DFT results

compound & system & theory & remark & result \\
\hline
amorphous InGaZnO4 with a low mass density of 5.24 g cm⁻³ & O atom (bonded to 2 Ga and 2 Zn at 1.87 to 2.27 Å), pristine structure from quench run 6 & LAK on r²SCAN geometries & such values missed their lab check; a learned potential made the glass & quadrupole coupling C_Q of ¹⁷O 4.31 MHz \\
In-Ga-O in the amorphous phase (In:Ga at. ratio 1:5) & O atom (bonded to 3 Ga; 3.06 Å from the defect) at interstitial H (charge -1; as H on metal; nearest metals Ga at 1.7 Å, In at 2.0 Å, Ga at 3.1 Å, Ga at 3.2 Å and Ga at 3.2 Å) & LAK on r²SCAN geometries & such values missed their lab check; a learned potential made the glass; usually not the lowest form at this charge; includes a lasting rearrangement of the glass; the sign means little, as η is near 1 & quadrupole coupling C_Q of ¹⁷O -3.71 MHz \\
a-InGaZnO (In:Ga:Zn = 1:1:2) & O atom (bonded to 1 In and 2 Ga at 1.84 to 2.05 Å), pristine structure from quench run 1 & LAK on r²SCAN geometries & such values missed their lab check; a learned potential made the glass & quadrupole coupling C_Q of ¹⁷O 5.43 MHz \\
amorphous In-Ga-Zn oxide (In:Ga:Zn = 2:1:1) & O atom (bonded to 4 In; 2.82 Å from the defect) at an O vacancy holding two H (charge 0; as two H on metals; the missing O was bonded to 2 In and 2 Zn; nearest metals Zn at 2.0 Å, In at 2.1 Å, In at 2.2 Å, Zn at 2.5 Å and Zn at 3.4 Å) & r²SCAN & such values missed their lab check; a learned potential made the glass & quadrupole coupling C_Q of ¹⁷O 2.27 MHz; field-gradient asymmetry η 0.59 \\
a-InGaZnO (In:Ga:Zn = 1:4:1) & O atom (bonded to 3 Ga at 1.89 to 1.93 Å), pristine structure from quench run 1 & HSE06 on r²SCAN geometries & such values missed their lab check; a learned potential made the glass & quadrupole coupling C_Q of ¹⁷O 6.79 MHz \\
a-InGaZnO (In:Ga:Zn = 5:1:6) & O atom (bonded to 2 In and 2 Zn; 3.49 Å from the defect) at interstitial H (charge +1; as a hydroxyl; nearest metals Zn at 2.2 Å, Zn at 2.3 Å, Zn at 2.4 Å, In at 2.8 Å and In at 2.9 Å) & LAK on r²SCAN geometries & such values missed their lab check; a learned potential made the glass & quadrupole coupling C_Q of ¹⁷O -2.49 MHz \\
a-InGaZnO (In:Ga:Zn = 1:1:4) & O atom (bonded to 1 In and 2 Zn; 3.86 Å from the defect) at an O vacancy holding one H (charge +1; as H on metal; the missing O was bonded to 1 Ga and 2 Zn; nearest metals Ga at 1.7 Å, Zn at 1.9 Å, Zn at 2.9 Å, Ga at 3.4 Å and Zn at 3.4 Å) & HSE06 on r²SCAN geometries & such values missed their lab check; a learned potential made the glass & quadrupole coupling C_Q of ¹⁷O -3.39 MHz \\
a-InGaZnO (In:Ga:Zn = 3:1:1) & O atom (bonded to 1 In and 2 Zn at 1.89 to 2.02 Å), pristine structure from quench run 3 & HSE06 on r²SCAN geometries & such values missed their lab check; a learned potential made the glass & quadrupole coupling C_Q of ¹⁷O 5.19 MHz \\
In-Zn-O in the amorphous phase (In:Zn at. ratio 1:3) & O atom (bonded to 1 In and 3 Zn; 2.80 Å from the defect) at interstitial H (charge +1; as a hydroxyl; nearest metals Zn at 2.3 Å, Zn at 2.3 Å, Zn at 2.5 Å, Zn at 2.5 Å and In at 2.6 Å) & HSE06 on r²SCAN geometries & such values missed their lab check; a learned potential made the glass; the sign means little, as η is near 1 & quadrupole coupling C_Q of ¹⁷O 1.49 MHz \\
a-InGaZnO (In:Ga:Zn = 4:1:1) & O atom (bonded to 2 In and 2 Zn; 3.41 Å from the defect) at an O vacancy holding one H (charge -1; as H on metal; the missing O was bonded to 1 In and 2 Ga; nearest metals Zn at 1.7 Å, In at 1.8 Å, In at 2.3 Å, In at 2.4 Å and Ga at 3.5 Å) & LAK on r²SCAN geometries & such values missed their lab check; a learned potential made the glass; metals trap two of the electrons, and in HSE06 such forms are almost never as stable as charge +1 & quadrupole coupling C_Q of ¹⁷O 2.49 MHz \\
Ga-Zn-O in the amorphous phase (Ga:Zn at. ratio 5:1) & O atom (bonded to 3 Ga; 3.52 Å from the defect) at interstitial H (charge -1; as a hydroxyl; nearest metals Ga at 2.3 Å, Zn at 2.8 Å, Ga at 3.0 Å, Ga at 3.1 Å and Ga at 3.1 Å) & LAK on r²SCAN geometries & such values missed their lab check; a learned potential made the glass; metals trap two of the electrons, and in HSE06 such forms are almost never as stable as charge +1 & quadrupole coupling C_Q of ¹⁷O 5.64 MHz \\
In-Zn-O in the amorphous phase (In:Zn at. ratio 2:1) & O atom (bonded to 2 In and 1 Zn at 1.99 to 2.11 Å), pristine structure from quench run 2 & LAK on r²SCAN geometries & such values missed their lab check; a learned potential made the glass & quadrupole coupling C_Q of ¹⁷O 4.91 MHz \\
Ga-Zn-O in the amorphous phase (Ga:Zn at. ratio 1:1) & O atom (bonded to 1 Ga and 2 Zn at 1.80 to 1.96 Å), pristine structure from quench run 2 & HSE06 on r²SCAN geometries & such values missed their lab check; a learned potential made the glass; the sign means little, as η is near 1 & quadrupole coupling C_Q of ¹⁷O -4.55 MHz \\
amorphous-phase In2O3 & O atom (bonded to 4 In; 2.89 Å from the defect) at an O vacancy (charge 0; the missing O was bonded to 4 In; nearest metals In at 1.6 Å, In at 1.8 Å, In at 2.4 Å, In at 2.5 Å and In at 3.7 Å) & r²SCAN & such values missed their lab check; a learned potential made the glass & quadrupole coupling C_Q of ¹⁷O 3.11 MHz; field-gradient asymmetry η 0.75 \\
a-InGaZnO (In:Ga:Zn = 2:1:3) & O atom (bonded to 2 In and 2 Zn at 1.92 to 2.48 Å), pristine structure from quench run 2 & r²SCAN & such values missed their lab check; a learned potential made the glass & quadrupole coupling C_Q of ¹⁷O 3.46 MHz; field-gradient asymmetry η 0.07 \\
a-InGaZnO (In:Ga:Zn = 1:2:1) & O atom (bonded to 1 In and 2 Ga at 1.83 to 2.29 Å), pristine structure from quench run 3 & LAK on r²SCAN geometries & such values missed their lab check; a learned potential made the glass & quadrupole coupling C_Q of ¹⁷O 4.75 MHz \\
amorphous In-Zn oxide (In:Zn = 1:5) & O atom (bonded to 1 In and 3 Zn; 3.07 Å from the defect) at interstitial H (charge -1; as H on metal; nearest metals Zn at 1.6 Å, Zn at 1.7 Å, Zn at 2.7 Å, Zn at 2.7 Å and Zn at 2.8 Å) & r²SCAN & such values missed their lab check; a learned potential made the glass; usually not the lowest form at this charge & quadrupole coupling C_Q of ¹⁷O 1.91 MHz; field-gradient asymmetry η 0.63 \\
a-InGaZnO (In:Ga:Zn = 3:1:2) & O atom (bonded to 2 In and 1 Ga at 1.91 to 2.10 Å), pristine structure from quench run 4 & r²SCAN & such values missed their lab check; a learned potential made the glass & quadrupole coupling C_Q of ¹⁷O 5.08 MHz; field-gradient asymmetry η 0.10 \\
In-Zn-O in the amorphous phase (In:Zn at. ratio 5:1) & O atom (bonded to 4 In; 3.63 Å from the defect) at interstitial H (charge -1; as H on metal; nearest metals In at 2.0 Å, In at 2.0 Å, In at 2.7 Å, In at 3.1 Å and In at 3.2 Å) & HSE06 on r²SCAN geometries & such values missed their lab check; a learned potential made the glass; usually not the lowest form at this charge; includes a lasting rearrangement of the glass & quadrupole coupling C_Q of ¹⁷O -1.52 MHz \\
a-InGaZnO (In:Ga:Zn = 1:3:2) & O atom (neighbours Ga at 1.84 Å (which has 4 O), Zn at 1.88 Å (4 O), Ga at 1.91 Å (5 O); 3.22 Å from the defect) at interstitial H (charge -1; as H on metal; nearest metals Zn at 1.9 Å, In at 1.9 Å, Ga at 2.6 Å, In at 2.8 Å and Zn at 2.8 Å) & LAK on r²SCAN geometries & such values missed their lab check; a learned potential made the glass; usually not the lowest form at this charge; includes a lasting rearrangement of the glass & quadrupole coupling C_Q of ¹⁷O 4.83 MHz; field-gradient asymmetry η 0.53 \\
amorphous-phase Ga2O3 & O atom (bonded to 3 Ga at 1.88 to 1.92 Å) (the higher in coupling of 2 such), pristine structure from quench run 2 & HSE06 on r²SCAN geometries & such values missed their lab check; a learned potential made the glass & quadrupole coupling C_Q of ¹⁷O 5.65 MHz \\
a-InGaZnO (In:Ga:Zn = 5:1:3) & O atom (bonded to 4 In; 2.92 Å from the defect) at interstitial H (charge +1; as a hydroxyl; nearest metals Zn at 2.4 Å, In at 2.6 Å, Ga at 2.6 Å, In at 2.8 Å and In at 3.1 Å) & HSE06 on r²SCAN geometries & such values missed their lab check; a learned potential made the glass & quadrupole coupling C_Q of ¹⁷O -0.78 MHz \\
amorphous In-Ga-Zn oxide (In:Ga:Zn = 1:3:6) & O atom (bonded to 2 Ga and 1 Zn; 2.77 Å from the defect) at interstitial H (charge +1; as a hydroxyl; nearest metals Ga at 2.3 Å, Zn at 2.5 Å, In at 2.6 Å, In at 2.9 Å and Ga at 2.9 Å) & LAK on r²SCAN geometries & such values missed their lab check; a learned potential made the glass & quadrupole coupling C_Q of ¹⁷O 5.29 MHz \\
In-Ga-O in the amorphous phase (In:Ga at. ratio 1:1) & O atom (bonded to 3 In and 1 Ga; 3.92 Å from the defect) at interstitial H (charge +1; as a hydroxyl; nearest metals Ga at 2.5 Å, Ga at 2.7 Å, In at 2.7 Å, In at 2.7 Å and Ga at 2.8 Å) & LAK on r²SCAN geometries & such values missed their lab check; a learned potential made the glass & quadrupole coupling C_Q of ¹⁷O -3.58 MHz \\
In-Ga-O in the amorphous phase (In:Ga at. ratio 1:2) & O atom (bonded to 3 Ga; to 1 In and 2 Ga without the defect; 2.35 Å from the defect) at an O vacancy holding one H (charge +1; as H on metal; the missing O was bonded to 4 Ga; nearest metals Ga at 1.8 Å, Ga at 2.0 Å, Ga at 2.2 Å, Ga at 2.2 Å and Ga at 3.3 Å) & r²SCAN & such values missed their lab check; a learned potential made the glass & quadrupole coupling C_Q of ¹⁷O -3.43 MHz; field-gradient asymmetry η 0.80 \\
In-Ga-O in the amorphous phase (In:Ga at. ratio 3:1) & O atom (bonded to 3 In and 1 Ga; 2.88 Å from the defect) at interstitial H (charge +1; as a hydroxyl; nearest metals In at 2.4 Å, Ga at 2.7 Å, In at 2.7 Å, In at 2.8 Å and In at 2.9 Å) & r²SCAN & such values missed their lab check; a learned potential made the glass & quadrupole coupling C_Q of ¹⁷O 1.56 MHz; field-gradient asymmetry η 0.82 \\
a-InGaZnO (In:Ga:Zn = 2:1:2) & O atom (bonded to 1 In, 1 Ga and 2 Zn; 3.11 Å from the defect) at an O vacancy holding one H (charge -1; as H on metal; the missing O was bonded to 2 In and 2 Zn; nearest metals Zn at 2.0 Å, In at 2.1 Å, In at 2.3 Å, Zn at 2.4 Å and Ga at 2.7 Å) & r²SCAN & such values missed their lab check; a learned potential made the glass; it may ionize in a larger cell; metals trap two of the electrons, and in HSE06 such forms are almost never as stable as charge +1 & quadrupole coupling C_Q of ¹⁷O 1.92 MHz; field-gradient asymmetry η 0.39 \\
In-Ga-O in the amorphous phase (In:Ga at. ratio 2:1) & O atom (bonded to 3 In and 1 Ga at 2.09 to 2.32 Å), pristine structure from quench run 2 & LAK on r²SCAN geometries & such values missed their lab check; a learned potential made the glass & quadrupole coupling C_Q of ¹⁷O 1.21 MHz \\
a-InGaZnO (In:Ga:Zn = 10:1:1) & O atom (bonded to 3 In; 2.93 Å from the defect) at an O vacancy holding one H (charge +1; as H on metal; the missing O was bonded to 3 In and 1 Zn; nearest metals In at 2.1 Å, In at 2.2 Å, Zn at 2.4 Å, In at 2.8 Å and In at 3.4 Å) & HSE06 on r²SCAN geometries & such values missed their lab check; a learned potential made the glass & quadrupole coupling C_Q of ¹⁷O 5.81 MHz \\